DFT results

| Formula | System | Theory | Remark | Result |
|---|---|---|---|---|
| corundum (Al<sub>2</sub>O<sub>3</sub>) | complex formed by an aluminum vacancy and a zinc substitutional on aluminum, charge -1, spin 3/2, about C1 symmetry, nucleus: O with 4 Al at 1.86 to 2.07 Å, 4.86 Å from the atom with the most spin | hybrid DFT (HSE06) | the ground state is unsure | isotropic hyperfine interaction with the oxygen-17 nucleus -11.6 MHz; ¹⁷O dipolar hyperfine coupling T (A∥ = a<sub>iso</sub> + 2T) -8.22 MHz; ¹⁷O quadrupolar coupling constant C<sub>Q</sub> 3.42 MHz; η<sub>Q</sub> 0.71; Voronoi atomic spin population ρ 0.141 electrons; s-orbital spin population in the atom's PAW sphere 0.005 electrons |
| monoclinic Ga<sub>2</sub>O<sub>3</sub> | complex formed by an oxygen vacancy and a calcium substitutional on gallium, charge 0, spin 1/2, on the O site with 3 Ga at a mean 1.91 Å and the Ga site with 6 O at a mean 2.00 Å, about C1 symmetry, nucleus: O with 3 Ga at 1.85 to 1.97 Å, 1.85 Å from the atom with the most spin | DD-PBE0 on HSE06 geometries | this charge is never the stable one | isotropic hyperfine interaction with the oxygen-17 nucleus -60.1 MHz; ¹⁷O dipolar hyperfine coupling T (A∥ = a<sub>iso</sub> + 2T) -11.3 MHz; ¹⁷O quadrupolar coupling constant C<sub>Q</sub> 6.55 MHz; Voronoi atomic spin population ρ 0.070 electrons |